Simulation summary

Measurements on MoO2 (P42/mnm) find a formation enthalpy of -130 kcal/mol (tetragonal, TiO2 type, 298 K).
Task: estimate the DFT-PBE result for rutile molybdenum(IV) oxide (space group P4_2/mnm) (remark: doubtful: it includes the strain energy of another functional's geometry).
Answer: formation energy -1.8 eV/atom